Simulation summary

We ran DFT-r2SCAN on beryllium tungstate in F-43m and found that its volume is 20.0 Å³ per atom. When L12 ScPd3 is calculated with DFT-PBEsol, the resistivity at 300 K is 11.4 μΩ cm.